Simulation summary

- Pu<sub>3</sub>K<sub>3</sub>SbSe<sub>8</sub> (space group R-3m): r²SCAN+rVV10 magnetization M 0.93 μB per atom
- ZnMo<sub>2</sub>Hf<sub>3</sub> (space group Cmmm): DFT (r2SCAN) resistivity–mean free path product along the worst axis 14.6 ×10⁻¹⁶ Ω m²
- CuNi<sub>2</sub>P<sub>2</sub>O<sub>8</sub> (space group P2<sub>1</sub>/c): r²SCAN+U hydrostatic pressure coefficient of the energy gap 8.4 meV/GPa, calculated volume deformation potential of the band gap a<sub>V</sub> -0.89 eV, calculated direct band gap deformation potential ∂E<sub>g</sub>,dir/∂ln V -1.00 eV, logarithmic volume derivative of the magnetic moment 0.02, bulk modulus under hydrostatic loading 105 GPa
- Na3Tl3SnCl8 (space group R-3m): r²SCAN+rVV10 E above hull 52 meV atom⁻¹, atomization energy per atom 3.17 eV per atom, density 4.25 g/cm³, ΔH<sub>f</sub> (incl. SOC) -1.506 eV per atom
- Al<sub>2</sub>Na<sub>2</sub>TeS<sub>3</sub> (space group C2): r²SCAN+rVV10 volume per atom 24.5 Å³/atom
- Zn<sub>2</sub>PtCa (space group Cmcm): DFT (r2SCAN) shear modulus μ 22.6 GPa, elastic modulus 60.1 GPa, Poisson coefficient 0.33, density 8.05 g/cm³, bulk modulus under hydrostatic loading 50.5 GPa, universal anisotropic index 1.4
- Sn<sub>3</sub>ZnLa<sub>12</sub> (space group P4/mmm): DFT (r2SCAN) compression modulus 41 GPa
- Mn<sub>2</sub>IBr<sub>2</sub>F (space group P3m1): r²SCAN+U+rVV10 fluorine 2p occupation number per atom 5.8, centroid of the occupied F 2p PDOS (E<sub>VBM</sub> = 0) -4.20 eV